Ag2Mg2Sr (I4/mmm), with the lattice vectors of SrMg2Zn2 by PET-OMat-S (machine-learned potential) => isotropic shear modulus μ (Hill approximation) 13.21 GPa, VRH-averaged elastic modulus E 35.93 GPa, c11 48.11 GPa, c12 41.02 GPa, c13 36.22 GPa, c33 63.71 GPa
Nb5TaP6 (Amm2) by PET-OMat-S (machine-learned potential) => isotropic shear modulus μ (Hill approximation) 119.3 GPa, VRH-averaged elastic modulus E 295.4 GPa, ν_VRH 0.238, aggregate compressional wave velocity V_P 6.981 km s⁻¹, speed of sound (shear waves, polycrystal) 4.093 km s⁻¹, Debye temperature from elastic wave velocities 534.5 K